Computed values

O$_5$Ta$_2$ (Cmmm), Pd$_{\mathrm{Ta}}$ center, 8.33% Pd substitution | MS0 | total spin magnetic moment of the cell 1 Bohr magnetons | largest local spin magnetic moment μ$_{spin}$ 0.327 Bohr magnetons
(010) wolframite-type NiO$_4$W surface, 5.6 Å thin film | r2SCAN (remark: not the ground state) | ionization potential (IP) 7.95 eV
N$_2$TaZr$_3$ (Cmcm), neutral O$_{\mathrm{i}}$ center, 24-atom host supercell | rev-vdW-DF2 | density of states N(E) averaged over approximately E$_F$ ± 0.4 eV 0.461 states/eV per atom
Al$_2$Ga$_2$P$_3$Sb (P3m1) | SOGGA | compression modulus 75 GPa